Calculated properties

## NbZrLaO₆ in P3̄1c, on the lattice of LaTiNbO6
TM results
hole effective mass mh* harmonically averaged over directions: 0.987 m_e

## PdBaP in P6₃/mmc
GGA-PBEsol results
remark: without LO-TO splitting
maximum zone-center phonon frequency (no LO-TO splitting): 284 cm^-1

## LaCa₂PO₆ in P2₁/c
HSE results
calculated E_gap: 5.38 eV

## Ni3Ag2In in C2
r²SCAN results
ΔEf: 0.15 eV/atom

## KB₂AsO₆ in R3̄, on the lattice of KB2SbO6
HSE results
calculated E_gap: 4.81 eV

## HfO2 in Pbcn, +0.75% uniaxial strain along [001]
HSE results
calculated E_gap: 6.35 eV
lab value: HfO2 (phase not stated): band gap = 5.6 eV (approximate, gate dielectric)

## GaMn₄C₂As in P6̄m2, at 4.5 GPa
r²SCAN results
volume per atom: 11.1 Å³/atom

## NpSi in P2₁/m, +4.5% biaxial strain in the (100) plane, other dimensions held
HSE results
net magnetization: 0.00 Bohr magnetons per atom